DFT results

1. In₃GaNAs₃ (Cm): GGA-PBEsol (remark: doubtful: the cell and its end members may not have kept one structure) mixing enthalpy with respect to Cm Ga₄NAs₃ and Cm In₄NAs₃ 71.71 meV atom⁻¹